Nd₁₄Bi₆O₁₅ (space group Amm2, orthorhombic) by r2SCAN, for the best-conducting or the mean polarisation -> energy of the lowest plasmon for the best-conducting or the mean polarisation 2.10 eV
ordered Cs₂Ga₀.₅Al₀.₅Bi₂ (space group Pnma, orthorhombic), temperature: 300 by Boltzmann equation in r2SCAN -> mean lattice thermal conductivity in r2SCAN at 300 K 0.23 W/(m K), lattice thermal conductivity in its worst direction at 300 K by the Boltzmann equation in r2SCAN 0.19 W/(m K), ratio of the best direction's lattice thermal conductivity to the worst's at 300 K by the Boltzmann equation in r2SCAN 1.31, mean width of the phonons, as a share of their frequency, at 300 K by the Boltzmann equation in r2SCAN 3.66 %, share of the lattice thermal conductivity that is tunnelling between modes at 300 K by the Boltzmann equation in r2SCAN 27.52 %
SrPb3Se4 (space group Pm-3m) by r2SCAN+rVV10 -> bulk modulus 53 GPa
Fe₃Co₉Si₄ (space group Pm3̄m, cubic) by r2SCAN -> magnetic moment 1.31 μB per atom
CdO (space group P63/mmc), temperature: 300 by Boltzmann equation in PET-MAD, on a structure that the potential relaxed and DFT didn't -> share of the lattice thermal conductivity that is tunnelling between modes at 300 K by the Boltzmann equation in a learned potential 0.66 %, share of the heat-carrying phonons' scattering that is by four-phonon collisions at 300 K by the Boltzmann equation in a learned potential 11.0 %, free path beyond which half of the heat is carried at 300 K by the Boltzmann equation in a learned potential 62.6 nm, lattice thermal conductivity along a at 300 K by the Boltzmann equation in a learned potential 13.64 W/(m K), lattice thermal conductivity along b at 300 K by the Boltzmann equation in a learned potential 13.64 W/(m K), lattice thermal conductivity along c at 300 K by the Boltzmann equation in a learned potential 24.80 W/(m K)
Y3InRh4O12 (space group R3) by r2SCAN -> density 6.92 g/cm³, energy above competing phases 74 meV/atom, cohesive energy 5.61 eV/atom
BaAu6In4 (space group P-6) by Eliashberg theory (on r2SCAN's linear response, with PBEsol's spin-orbit correction) -> coherence length without defects 127 nm, product of λ and the phonons' mean square energy in r2SCAN, with any correction for spin-orbit coupling 52 meV², logarithmic mean energy of the phonons that couple in r2SCAN, with any correction for spin-orbit coupling 5.3 meV
Cd₂AsI (space group I4̄2d, tetragonal), carriers: holes by a model fitted to full electron-phonon transport (PBEsol, on bands fitted to HSE06's, with spin-orbit coupling) -> best power factor with holes, as a mean over directions, by a model fitted to full matrix elements 3.5 μW/(cm K²)